At the HSE06 level, substitutional iodine on the tellurium site (I(Te)) in InGeTe3 (space group R-3) shows a transition level ε(+/0) measured from the VBM of 1.15 eV and a transition level ε(+/0) measured down from the CBM of 0.00 eV.
According to r²SCAN with HSE06 band edges, La on Ba's site in BaY4Si5O17 (space group P21/m) has a zero-phonon transition energy for hole capture by the q = 0 defect of 5.73 eV, a Franck–Condon relaxation energy on hole trapping by the 0 charge state of 1.23 eV, a mean phonon energy of the q → q + 1 hole-capture transition with q = 0 of 62 meV, a lower limit on the Huang–Rhys factor for hole capture by a center of charge 0 of 19.8, a classical nonradiative hole-trapping barrier (defect charge 0 before capture) of 4.09 eV and an E_em (radiative h⁺ capture, initial charge 0) of 4.49 eV.
At the r²SCAN level, the La2TiVN5(010) surface (space group Cmc21) (outermost layer half a plane of N, subsurface N) shows a surface energy γ of 1.2 J/m^2.
At the r²SCAN with HSE06 band edges level, substitutional potassium on the barium site (K(Ba)) in Ba(ClO3)2·H2O (space group C2/c) (remark: further charges may be stable) shows a transition level ε(0/−) measured from the VBM of 1.77 eV and a transition level ε(0/−) measured down from the CBM of 5.33 eV.
At the HSE06 level, a statistically disordered mixed crystal of La3Ir0.875Ta0.125O7 (space group Cmcm) shows a calculated energy gap of 1.7 eV.
According to r²SCAN+rVV10 with HSE06 band edges, substitutional fluorine on the selenium site (F(Se)) in rock-salt PbSe (remark: further charges may be stable) has a transition level ε(+/0) measured from the VBM of 0.72 eV and a transition level ε(+/0) measured down from the CBM of 0.00 eV.
At the r²SCAN+U level, the (001) surface of CePO4 (space group P21/c) (ending in O over 2 O, from the bulk band edges) shows a valence band maximum below the vacuum level of 5.4 eV.
At the r²SCAN+rVV10 with HSE06 band edges level, substitutional oxygen on the arsenic site (O(As)) in MgCdGe2As4 (space group I-4) shows a transition level ε(0/−) measured from the VBM of 0.54 eV and a transition level ε(0/−) measured down from the CBM of 0.58 eV.
At the r²SCAN+rVV10 with HSE06 band edges level, substitutional lithium on the zinc site (Li(Zn)) in CuZn2AlTe4 (space group I-42m) shows a transition level ε(0/−) measured from the VBM of 0.05 eV and a transition level ε(0/−) measured down from the CBM of 2.20 eV.
According to r²SCAN, a neutral barium vacancy defect (Vac(Ba)) in BaHfF6 (space group Cmme) (Ba-rich) has a defect formation energy of 14.7 eV.
According to r²SCAN, the Ca2CuGe2(010) surface (space group C2/m) (outermost layer Ca2CuGe2, subsurface Ca2CuGe2) has a surface energy γ of 1.1 J/m^2.
At the r²SCAN level, a self-localized hole in MgTa2O6 (space group Pbcn) shows an energy gain upon self-trapping of 0.69 eV, an energy level above the valence band maximum of 1.99 eV, a distortion energy E_dist of 1.30 eV and a hopping barrier of 0.32 eV.
According to r²SCAN with HSE06 band edges, substitutional sulfur on the fluorine site (S(F)) in BaTaF7 (space group Pa-3) (24d site (0.05, 0.12, 0.26)) (remark: further charges may be stable) has a 300 K emission peak width (FWHM) for capture of a VBM hole by the -1 charge state of 0.73 eV.
According to r²SCAN with HSE06 band edges, O vacancy in PbUO4 (space group Pbcm) (site 8e at 0.3 0.09 0.58) (remark: further charges may be stable) has a number of unpaired spins in charge state +2 of 0.00 and a number of unpaired spins in charge state +1 of 1.
According to r²SCAN, the (100) surface of PuGa6 (space group P4/nbm) (ending in half a plane of PuGa2 over 2 Ga) has a workfunction of 4.0 eV.
According to r²SCAN+rVV10 with HSE06 band edges, Sn on Sb's site in Sb2S3 (space group P-1) (site 2i at 0.39 0.37 0.83, in the growth that favours it most) has a formation energy at the VBM for charge state +1 of 0.24 eV, a formation energy at the VBM for charge state 0 of 1.11 eV and a formation energy at the VBM for charge state -1 of 2.02 eV.